At the r2SCAN+rVV10 level, TlIn<sub>3</sub>Br<sub>8</sub> in No. 12 shows a main component V<sub>zz</sub> of the EFG tensor at Tl of -10.2 ×10²¹ V/m² and an EFG asymmetry parameter η at the Tl site of 0.19.
According to r2SCAN+rVV10, In2Se3 in P-3m1 has a main component V<sub>zz</sub> of the EFG tensor at In of 7.71 ×10²¹ V/m², an EFG asymmetry parameter η at the In site of 0.00, an abs(C<sub>Q</sub>) for In of 144 MHz and a highest-frequency In NQR line of 24.0 MHz.